Simulation summary

We ran DFT-PBEsol on Cd3ZnTe4 (P-4m2) and found that its compression modulus is 44 GPa.